Crystal & System & Method & Remark & O-H stretching mode frequency (harmonic) [cm^-1] & Interatomic distance of the O–H bond [Å] & Bader net charge on hydrogen [e] \\
\hline
interstitial H in a non-crystalline In-Ga-Zn mixed oxide (In:Ga:Zn = 2:3:1 by moles of metal) & charge +1, as a hydroxyl whose O is bonded to Ga at 1.85 Å, In at 2.21 Å, with the next O 1.71 Å from H & r2SCAN meta-GGA & a learned potential made the glass; this method's wavenumbers just missed their lab check & 3051 & 1.000 & 0.63 \\
interstitial H in amorphous Ga-Zn oxide (Ga:Zn = 5:1) & charge +1, as a hydroxyl whose O is bonded to Ga at 1.91 Å, Ga at 1.94 Å, with the next O 2.37 Å from H & r2SCAN meta-GGA & a learned potential made the glass; this method's wavenumbers just missed their lab check & 3667 & 0.970 & 0.61 \\
H_i in amorphous InGaZnO$_{4}$ with a low mass density of 4.75 g/cm³ & charge -1, as a hydroxyl whose O is bonded to Ga at 1.98 Å, In at 2.32 Å, with the next O 3.14 Å from H & r2SCAN meta-GGA & a learned potential made the glass; this method's wavenumbers just missed their lab check & 3804 & 0.962 & 0.55 \\
interstitial H in a non-crystalline In-Ga-Zn mixed oxide (In:Ga:Zn = 1:1:2 by moles of metal) & charge +1, as a hydroxyl whose O is bonded to Zn at 2.10 Å, In at 2.18 Å, In at 2.35 Å, with the next O 1.71 Å from H & r2SCAN meta-GGA & a learned potential made the glass; this method's wavenumbers just missed their lab check & 3092 & 0.996 & 0.60 \\
interstitial H in amorphous In-Ga-Zn oxide (In:Ga:Zn = 1:3:6) & charge +1, as a hydroxyl whose O is bonded to Ga at 1.93 Å, Ga at 1.98 Å, with the next O 2.4 Å from H & r2SCAN meta-GGA & a learned potential made the glass; this method's wavenumbers just missed their lab check & 3589 & 0.975 & 0.61 \\
interstitial H in a non-crystalline In-Ga-Zn mixed oxide (In:Ga:Zn = 1:3:2 by moles of metal) & charge +1, as a hydroxyl whose O is bonded to Ga at 1.93 Å, Ga at 1.94 Å, Zn at 2.15 Å, with the next O 1.55 Å from H & r2SCAN meta-GGA & a learned potential made the glass; this method's wavenumbers just missed their lab check & 2864 & 1.006 & 0.62 \\
interstitial H in a non-crystalline In-Ga-Zn mixed oxide (In:Ga:Zn = 3:1:1 by moles of metal) & charge -1, as a hydroxyl whose O is bonded to In at 2.18 Å, In at 2.30 Å, In at 2.42 Å, with the next O 2.05 Å from H & r2SCAN meta-GGA & a learned potential made the glass; this method's wavenumbers just missed their lab check & 3591 & 0.972 & 0.58 \\
interstitial H in a non-crystalline In-Ga-Zn mixed oxide (In:Ga:Zn = 4:2:3 by moles of metal) & charge -1, as a hydroxyl whose O is bonded to Zn at 1.93 Å, Zn at 2.02 Å, Zn at 2.38 Å, with the next O 1.99 Å from H & r2SCAN meta-GGA & a learned potential made the glass; this method's wavenumbers just missed their lab check & 3585 & 0.971 & 0.58 \\
interstitial hydrogen in amorphous In$_{2}$O$_{3}$ & charge -1, as a hydroxyl whose O is bonded to In at 2.17 Å, In at 2.33 Å, In at 2.43 Å, with the next O 1.67 Å from H & r2SCAN meta-GGA & a learned potential made the glass; this method's wavenumbers just missed their lab check & 3125 & 0.995 & 0.61 \\
hydrogen interstitial defect in a-In-Ga-O, In/Ga = 1/2 & charge +1, as a hydroxyl whose O is bonded to Ga at 1.87 Å, Ga at 1.96 Å, with the next O 2.17 Å from H & r2SCAN meta-GGA & a learned potential made the glass; this method's wavenumbers just missed their lab check & 3572 & 0.976 & 0.64 \\
hydrogen interstitial defect in a-In-Zn-O, In/Zn = 1/3 & charge +1, as a hydroxyl whose O is bonded to Zn at 1.96 Å, Zn at 2.10 Å, Zn at 2.13 Å, with the next O 1.93 Å from H & r2SCAN meta-GGA & a learned potential made the glass; this method's wavenumbers just missed their lab check & 3395 & 0.981 & 0.59 \\
hydrogen interstitial defect in a-In-Ga-O, In/Ga = 1/5 & charge +1, as a hydroxyl whose O is bonded to Ga at 1.91 Å, Ga at 1.97 Å, with the next O 1.73 Å from H & r2SCAN meta-GGA & a learned potential made the glass; this method's wavenumbers just missed their lab check & 3075 & 0.999 & 0.62 \\
interstitial H in amorphous In-Ga-Zn oxide (In:Ga:Zn = 5:1:3) & charge +1, as a hydroxyl whose O is bonded to Zn at 2.25 Å, In at 2.33 Å, In at 2.48 Å, with the next O 2.46 Å from H & r2SCAN meta-GGA & a learned potential made the glass; this method's wavenumbers just missed their lab check & 3705 & 0.969 & 0.56 \\
hydrogen interstitial defect in a-In-Zn-O, In/Zn = 1/2 & charge +1, as a hydroxyl whose O is bonded to Zn at 1.99 Å, Zn at 2.00 Å, Zn at 2.15 Å, with the next O 1.75 Å from H & r2SCAN meta-GGA & a learned potential made the glass; this method's wavenumbers just missed their lab check & 3258 & 0.987 & 0.60 \\
hydrogen interstitial defect in a-In-Ga-O, In/Ga = 3/1 & charge -1, as a hydroxyl whose O is bonded to In at 2.08 Å, In at 2.24 Å, with the next O 1.7 Å from H & r2SCAN meta-GGA & a learned potential made the glass; this method's wavenumbers just missed their lab check & 3209 & 0.990 & 0.62 \\
interstitial H in a non-crystalline In-Ga-Zn mixed oxide (In:Ga:Zn = 1:2:1 by moles of metal) & charge +1, as a hydroxyl whose O is bonded to Ga at 1.89 Å, Zn at 2.00 Å, with the next O 2.12 Å from H & r2SCAN meta-GGA & a learned potential made the glass; this method's wavenumbers just missed their lab check & 3538 & 0.976 & 0.61 \\
interstitial H in amorphous Ga-Zn oxide (Ga:Zn = 2:1) & charge -1, as a hydroxyl whose O is bonded to Ga at 1.89 Å, with the next O 2.61 Å from H & r2SCAN meta-GGA & a learned potential made the glass; this method's wavenumbers just missed their lab check & 3780 & 0.963 & 0.55 \\
interstitial H in amorphous In-Zn oxide (In:Zn = 2:1) & charge -1, as a hydroxyl whose O is bonded to In at 2.21 Å, In at 2.27 Å, with the next O 2.15 Å from H & r2SCAN meta-GGA & a learned potential made the glass; this method's wavenumbers just missed their lab check & 3631 & 0.970 & 0.57 \\
interstitial H in a non-crystalline In-Ga-Zn mixed oxide (In:Ga:Zn = 2:1:1 by moles of metal) & charge +1, as a hydroxyl whose O is bonded to In at 2.18 Å, In at 2.28 Å, In at 2.38 Å, with the next O 2.0 Å from H & r2SCAN meta-GGA & a learned potential made the glass; this method's wavenumbers just missed their lab check & 3518 & 0.977 & 0.59 \\
hydrogen interstitial defect in a-In-Zn-O, In/Zn = 1/5 & charge +1, as a hydroxyl whose O is bonded to Zn at 1.94 Å, Zn at 2.03 Å, Zn at 2.26 Å, with the next O 1.76 Å from H & r2SCAN meta-GGA & a learned potential made the glass; this method's wavenumbers just missed their lab check & 3345 & 0.983 & 0.60 \\
interstitial H in a non-crystalline In-Ga-Zn mixed oxide (In:Ga:Zn = 2:1:3 by moles of metal) & charge +1, as a hydroxyl whose O is bonded to Zn at 1.99 Å, Zn at 2.13 Å, Zn at 2.16 Å, with the next O 1.83 Å from H & r2SCAN meta-GGA & a learned potential made the glass; this method's wavenumbers just missed their lab check & 3308 & 0.987 & 0.59 \\
interstitial H in amorphous In-Ga-Sn-Zn oxide (In:Ga:Sn:Zn = 2:1:1:2) & charge +1, as a hydroxyl whose O is bonded to Zn at 2.13 Å, Sn at 2.17 Å, In at 2.21 Å, with the next O 1.69 Å from H & r2SCAN meta-GGA & a learned potential made the glass; this method's wavenumbers just missed their lab check & 3193 & 0.992 & 0.61 \\
interstitial H in amorphous In-Ga-Zn oxide (In:Ga:Zn = 10:1:1) & charge +1, as a hydroxyl whose O is bonded to In at 2.13 Å, In at 2.25 Å, In at 2.34 Å, with the next O 1.6 Å from H & r2SCAN meta-GGA & a learned potential made the glass; this method's wavenumbers just missed their lab check & 2838 & 1.008 & 0.62 \\
interstitial H in a non-crystalline In-Ga-Zn mixed oxide (In:Ga:Zn = 1:1:4 by moles of metal) & charge -1, as a hydroxyl whose O is bonded to Zn at 2.02 Å, Zn at 2.14 Å, In at 2.16 Å, with the next O 1.86 Å from H & r2SCAN meta-GGA & a learned potential made the glass; this method's wavenumbers just missed their lab check & 3345 & 0.984 & 0.60 \\